- Ag2B4O7 (P-1): r2SCAN meta-GGA energy offset between the first and second valence bands 0.00 eV
- ScZrFe$_{2}$ (Fm$\bar{3}$m): r2SCAN meta-GGA maximum sphere-projected spin moment 2.14 Bohr magnetons